Computed values

With r2SCAN, we obtain for an In atom (bonded to 5 O; to 6 O without the defect; 2.58 Å from the defect) at interstitial H (charge -1; as a hydroxyl; nearest metals Zn at 2.3 Å, In at 2.6 Å, Zn at 2.9 Å, In at 2.9 Å and Ga at 2.9 Å) in amorphous InGaZnO4 of low density (5.53 g/cm³) (remark: not checked against measurements; a learned potential made the glass; metals trap two of the electrons, and in HSE06 such forms are almost never as stable as charge +1; without the cell's charged background, about 0.2 eV higher per unit of positive charge; with the core hole its sign may differ) an In 1s binding energy shift in the initial-state approximation, relative to the In mean in the pristine film of -0.43 eV and an initial-state contribution to the In 1s binding energy shift, referenced to the same atom with no defect present of -0.56 eV.